Calculated properties

Formula & Space group & Method & Electron band mass [m0] \\
\hline
AgCuGa$_2$S$_2$Te$_2$ & C2 & HISS & 0.18 \\